First-principles data

Crystal; Space group; Theory; Mean electron effective mass [electron masses]
Hf2N2S; #194; DFT (PBEsol); 0.44